Simulation summary

With vdW-DF3-opt1, we obtain for antifluorite CMg₂ (-1.5% biaxial strain in the (001) plane) (remark: without LO-TO splitting) a highest zone-center phonon frequency of 431 cm-1.
Calculations on BaAuAlGe2 [I4mm] with OFR2 yield a density of states within about 0.2 eV of the Fermi level of 0.344 states/eV per atom.